DFT results

formula, case, theory, remark, distance from the attacked Te to the leaving O [Å], distance from the attacked Te to the molecule's F [Å], distance from the molecule's F to the transferred H [Å], distance from the leaving O to the transferred H [Å]
TeO2 in the amorphous state, "reaction Te-O + HF → Te-F + H-O of one molecule with one Te-O bond, TS for attack on Te with 4 O ligands, at one bond of length 1.89 Å selected for a low transition state, leaving O attached to 2 Te at 107° relative to the bond", r2SCAN+rVV10, a learned potential made the glass; the highest of 3 saddles, 1.97, 3.18, 1.18, 1.18